Simulation summary

* IrBa2O5 (Pnma, orthorhombic), temperature: 600: Boltzmann equation in r²SCAN (remark: without scattering by spins) average κ_L at 600 K (BTE, r2SCAN) 0.99 W/m·K, lowest directional κ_L at 600 K (r2SCAN, phonon BTE) 0.71 W/m·K, κ_L,max/κ_L,min at 600 K (r2SCAN, BTE) 2.01